Computed values

Task: estimate the MACE-MPA-0 (machine-learned potential) result for V5RuGe2 (space group P-4m2) (-2.4% uniaxial strain along [100]).
Answer: total energy per atom referenced to zero strain 5.895 meV atom⁻¹ and uniaxial normal stress (compression negative) -5.974 GPa

Q: What does PET-OMAD-S (machine-learned potential) give for Ta2Se3 (space group P21/m) (+0.75% biaxial strain in the (100) plane)?
A: The total energy per atom referenced to zero strain is 1.109 meV atom⁻¹ and the mean in-plane stress (negative in compression) is 1.193 GPa.

Q: What does SG4 give for LaAg₅Se₄ (space group #12) (+0.8% biaxial strain in the (100) plane)?
A: The total energy per atom referenced to zero strain is 0.460 meV atom⁻¹ and the mean in-plane stress (negative in compression) is 0.418 GPa.

Task: estimate the WC result for InAlS₃ (space group #161) (+2% biaxial strain in the (0001) plane, other dimensions held).
Answer: total energy per atom referenced to zero strain 10.17 meV atom⁻¹ and mean in-plane stress (negative in compression) 4.140 GPa